Calculated properties

diamond cubic Si (space group Fd-3m), S on Si's site next to interstitial O, charge +1, spin 1/2, about C1 symmetry, nucleus: Si with 4 Si at 2.35 to 2.36 Å, 3.66 Å from the atom with the most spin by HSE06 (remark: the isotropic part lacks core polarization) -> Fermi-contact hyperfine coupling a for silicon-29 -31.3 MHz, axial component b of the ²⁹Si hyperfine tensor (A∥ = a + 2b) -2.35 MHz